First-principles data

Task: estimate the GGA-PBEsol result for tetragonal CaBeZn2O4 [I-42m].
Answer: elastic stiffness c13 119.0 GPa, elastic stiffness c33 87.77 GPa, elastic stiffness c44 79.78 GPa, Voigt-Reuss-Hill Poisson ratio ν_VRH 0.334, isotropic aggregate V_P 5.810 km s⁻¹ and polycrystalline transverse sound velocity 2.899 km s⁻¹

Q: What does PBEsol+D3(BJ) give for hexagonal lanthanum fluoride sulfide [P6_3/mmc]?
A: The calculated band-gap energy is 1.7 eV.
When LaSF (tetragonal, PbFCl type, P4/nmm) is measured, the optical gap is 3.0 eV (diffuse reflectance).

Task: estimate the GGA-PBEsol result for L12 Pt3Ag [Pm-3m] (+0.8% uniaxial strain along [001]).
Answer: mean magnitude of the group velocity on the Fermi surface 4.311 10⁵ m/s, strain energy per atom 0.363 meV per atom and uniaxial stress (+ tensile, − compressive) 0.977 GPa

Task: estimate the r2SCAN meta-GGA result for WTiCN [R3m] (at 7.5 GPa) (remark: without LO-TO splitting).
Answer: maximum zone-center phonon frequency (no LO-TO splitting) 722 cm⁻¹

Task: estimate the HSE06 hybrid DFT result for BaNi3 [R-3m] (+2% uniaxial strain along [0001]).
Answer: mean atomic volume 19 Å^3/atom

Task: estimate the GGA-PBEsol result for tetragonal Nb5TaIr2 [P-4m2] (remark: without LO-TO splitting).
Answer: maximum zone-center phonon frequency (no LO-TO splitting) 297 cm⁻¹

Q: What does PET-MAD-S 1.6 (machine-learned potential) give for tetragonal Pd4CuIn3 [P4/mmm]?
A: The min. optical phonon freq. at Γ (imag. as negative) is 56.68 cm⁻¹.

Q: What does evGW0@r²SCAN give for orthorhombic Al3PAsSb [C222]?
A: The calculated minimum direct band gap is 1.688 eV.